[HSE06] Hg3S2F2 [I213]: calculated band-gap energy = 3.26 eV
[HSE06] C10H12N2O3S [P-1]: calculated band-gap energy = 2.81 eV